DFT results

HSE06 + SOC run on Ag2GeS3 (space group Imm2), free holes finished: 600 K Seebeck coefficient when doped to 1e+18 carriers per cubic centimeter = 636 uV/K, 600 K Seebeck coefficient when doped to 1e+19 carriers per cubic centimeter = 440 uV/K, 600 K Seebeck coefficient when doped to 1e+20 carriers per cubic centimeter = 244 uV/K, 600 K Seebeck coefficient when doped to 1e+21 carriers per cubic centimeter = 66 uV/K
r2SCAN+rVV10 run on Ca2SnBr6 (space group P-31m) finished: highest phonon frequency ω_max = 241 cm-1, frequency of the highest longitudinal optical (LO) mode at the Γ point = 238 cm-1, phonon band center = 111 cm-1, ΘD from the first moment of the phonon DOS = 212 K, maximum phonon gap width Δω_max = 35 cm-1, zero-point energy = 20.6 meV atom⁻¹
r2SCAN+U run on Y2FeO5 (space group Pnma), absolute temperature 600 K finished: lattice thermal conductivity κL = 3.0 W m-1 K-1, κL (isotopically pure) = 3.0 W m-1 K-1, lattice contribution to the thermal conductivity with 100 nm grains = 2.3 W m-1 K-1, thermal diffusivity due to phonons = 1.0 mm²/s, volumetric heat capacity at constant volume = 2.94 MJ/(m³ K), heat-capacity-weighted anharmonic linewidth-to-frequency ratio in percent = 5.1
r2SCAN and r2SCAN+rVV10 run on SnGeS2 (space group Pmn21) (remark: signs depend on the cell's orientation) finished: electro-optic tensor element r51 = -2.59 pm/V, electro-optic tensor element r33 = 2.02 pm/V, electro-optic tensor element r13 = -0.74 pm/V, electro-optic tensor element r23 = -0.45 pm/V, electro-optic tensor element r42 = -0.10 pm/V
HSE06 + SOC run on B1 lanthanum nitride finished: intrinsic carrier concentration at 600 K = 1.5e+17 per cm³, intrinsic carrier concentration at 900 K = 2.6e+18 per cm³
DFT-r2SCAN run on tribarium silicate (Ba3SiO5) (space group I4/mcm) finished: (s11 + s12) at T = 0 K = 9.65 1/TPa, elastic compliance constant s13 at T = 0 K = -4.67 1/TPa, elastic compliance constant s33 at T = 0 K = 11.8 1/TPa
DFT-r2SCAN run on SrBON (space group P21/c), absolute temperature 300 K finished: lattice thermal conductivity κL = 2.3 W m-1 K-1, κL (isotopically pure) = 2.3 W m-1 K-1, lattice contribution to the thermal conductivity with 100 nm grains = 1.8 W m-1 K-1, thermal diffusivity due to phonons = 1.1 mm²/s, volumetric heat capacity at constant volume = 2.06 MJ/(m³ K), heat-capacity-weighted anharmonic linewidth-to-frequency ratio in percent = 1.8
PBEsol + SOC run on Hf3Cu4Si2 (space group P-62m) finished: room-temperature resistivity = 59 μΩ cm
HSE06 + SOC run on CdZn4Se5 (space group I-4m2), electrons in the conduction band finished: maximum power factor per unit relaxation time (PF/τ) at 300 K = 1.4 ×10¹⁰ W/(m K² s), maximum power factor per unit relaxation time (PF/τ) at 600 K = 4.0 ×10¹⁰ W/(m K² s), maximum power factor per unit relaxation time (PF/τ) at 900 K = 7.1 ×10¹⁰ W/(m K² s)
DFT-r2SCAN run on Zr2Pd2InBi (space group I-42d) finished: 1D u_rms(Zr) at 0 K = 0.036 angstrom, 1D u_rms(Pd) at 0 K = 0.035 angstrom, 1D u_rms(In) at 0 K = 0.036 angstrom, 1D u_rms(Bi) at 0 K = 0.030 angstrom
HSE06 + SOC run on HgCd3Te4 (space group I-42m), electrons in the conduction band finished: 600 K Seebeck coefficient when doped to 1e+18 carriers per cubic centimeter = -262 uV/K, 600 K Seebeck coefficient when doped to 1e+19 carriers per cubic centimeter = -106 uV/K
r2SCAN+U+rVV10 run on TlFeBr3 (space group Pnma), at 300 K finished: wavenumber below which modes carry 50% of the heat in a polycrystal with 100 nm grains = 27 cm-1, wavenumber below which modes carry 90% of the heat in a polycrystal with 100 nm grains = 107 cm-1
r2SCAN+U run on MnTiO4 (space group P21/c), at 600 K finished: median phonon mean free path for heat conduction = 11 nm, κ-weighted median phonon speed = 4.6 km/s, κ-weighted median phonon relaxation time = 2.0 ps
r2SCAN + SOC run on KZn2(BO3)Cl2 (space group R32), electrons in the conduction band finished: 300 K Seebeck coefficient when doped to 1e+18 carriers per cubic centimeter = -405 uV/K, 300 K Seebeck coefficient when doped to 1e+19 carriers per cubic centimeter = -214 uV/K, 300 K Seebeck coefficient when doped to 1e+20 carriers per cubic centimeter = -69 uV/K
DFT-r2SCAN run on HfZr3O8 (space group I-42m) finished: mass-specific isochoric heat capacity at 298 K = 0.390 J/g·K
r2SCAN + SOC run on Ca2ZrSnO6 (space group R3), electrons in the conduction band finished: maximum power factor per unit relaxation time (PF/τ) at 300 K = 11 ×10¹⁰ W/(m K² s), maximum power factor per unit relaxation time (PF/τ) at 600 K = 29 ×10¹⁰ W/(m K² s), maximum power factor per unit relaxation time (PF/τ) at 900 K = 44 ×10¹⁰ W/(m K² s)
r2SCAN+U and HSE06 run on Zr11VO24 (space group Pmm2) (remark: signs depend on the cell's orientation) finished: piezoelectric strain coefficient d15 = 113 pC/N, piezoelectric strain coefficient d24 = 58.6 pC/N, piezoelectric strain coefficient d31 = 2.0 pC/N, piezoelectric strain coefficient d32 = -1.1 pC/N, piezoelectric strain coefficient d33 = 0.3 pC/N
DFT-r2SCAN run on Li2CdGeO4 (space group Pmn21) finished: average on-site force constant of Li = 78 N/m, average on-site force constant of Cd = 155 N/m, average on-site force constant of Ge = 585 N/m, average on-site force constant of O = 231 N/m
r2SCAN + SOC run on copper germanium sulfide (Cu2GeS3) (space group Imm2) (remark: The undoped crystal's own electrons and holes change the coefficient by 10 μV/K or more up to 10²⁰ per cm³ at 300 K, up to 10²⁰ at 600 K and up to 10²¹ at 900 K, and the second set's often at heavier doping and lower temperature too. Those values, of which some even have their sign reversed, hang on the overlap, and on giving electrons and holes the same relaxation time. r2SCAN can close a real gap. HSE06 gives these bands a gap of 0.65 eV) finished: Seebeck coefficient at zero doping and 300 K with 1/τ(E) ∝ DOS(E) = -67 uV/K, Seebeck coefficient at zero doping and 600 K with 1/τ(E) ∝ DOS(E) = -59 uV/K, Seebeck coefficient at zero doping and 900 K with 1/τ(E) ∝ DOS(E) = -58 uV/K
DFT-r2SCAN run on α-quartz silica (space group P3221) finished: 1D u_rms(Si) at 298 K = 0.075 angstrom, 1D u_rms(O) at 298 K = 0.105 angstrom
r2SCAN+U run on GaCrMoO6 (space group P42nm), at 300 K finished: frequency at which the normalised accumulated lattice thermal conductivity reaches 50% = 84 cm-1, frequency at which the normalised accumulated lattice thermal conductivity reaches 90% = 225 cm-1
DFT-PBEsol run on Fe2Co (space group Cmmm) finished: electrical resistivity along the a axis at 300 K = 3.3 μΩ cm, resistivity ρb at T = 300 K = 3.4 μΩ cm, ρ (I ∥ c) at 300 K = 3.1 μΩ cm
r2SCAN + SOC run on KYTe2 (space group R-3m), electrons finished: 900 K Seebeck coefficient when doped to 1e+18 carriers per cubic centimeter = -684 uV/K, 900 K Seebeck coefficient when doped to 1e+19 carriers per cubic centimeter = -487 uV/K, 900 K Seebeck coefficient when doped to 1e+20 carriers per cubic centimeter = -292 uV/K, 900 K Seebeck coefficient when doped to 1e+21 carriers per cubic centimeter = -122 uV/K
DFT-r2SCAN run on Ca7H12Cl2 (space group P-6) finished: maximum Pockels coefficient r_max = 0.12 pm/V, maximum electro-optic figure of merit n³r = 0.94 pm/V, maximum electro-optic figure of merit n³r/ε (ε along the field) = 0.09 pm/V